First-principles data

## cubic ordered Ga0.25Al0.75P (No. 215), Ca_Ga, ordered alloy
hybrid DFT (HSE06) results
Ca–P nearest-neighbour bond length for charge 0: 2.68 Å
distance of the Ca atom from the lattice site, charge 0: 0.26 Å
Ca–P nearest-neighbour bond length for charge -1: 2.66 Å
distance of the Ca atom from the lattice site, charge -1: 0.03 Å